| formula | space group | case | theory | remark | highest phonon wavenumber at q = 0 (without LO–TO splitting) [cm-1] |
|---|---|---|---|---|---|
| Bi1 Si1 Ta1 | P4/nmm | - | PET-OMAD-S (machine-learned potential) | without LO-TO splitting | 344 |
| Co1 F6 Lu1 | R-3 | - | r²SCAN | doubtful: the run may have ended in a false, metastable or unconverged electronic or spin state; without LO-TO splitting | 609 |
| full-Heusler HfPd2In | - | - | PBEsol | without LO-TO splitting | 157 |
| Hf1 Ir3 | Pm-3m | under 2 GPa | HSE06 | without LO-TO splitting | 182 |